Simulation summary

AgAuIn (1 1 0) surface [I4mm], 15.2-Å-thick slab; DFT-HSE06 (remark: doubtful); work function: 4.5 eV